DFT results

## SnS-type PbSnSeTe monolayer with Sn and Se on top and Pb and Te on the bottom, initialized with a polar distortion and relaxed
DFT-r2SCAN results
remark: not checked against measurements
lattice constant along the armchair direction: 4.737 Å
unit-cell length along the zig-zag direction: 4.405 Å
geometric thickness (between the outermost planes of atomic centers): 2.90 Å
cation off-centering along the armchair direction: 0.358 Å
2D polarization (in-plane): 252 pC/m
out-of-plane electrostatic potential difference Δφ, vacuum above minus below: -0.412 V

## Janus monolayer Ge2SSe of SnS type with Ge–S in the top sublayer and Ge–Se in the bottom sublayer, initialized with a polar distortion and relaxed
DFT-r2SCAN results
remark: not checked against measurements
lattice constant along the armchair direction: 4.749 Å
unit-cell length along the zig-zag direction: 3.640 Å
geometric thickness (between the outermost planes of atomic centers): 2.61 Å
cation off-centering along the armchair direction: 0.706 Å
2D polarization (in-plane): 536 pC/m
out-of-plane electrostatic potential difference Δφ, vacuum above minus below: 0.001 V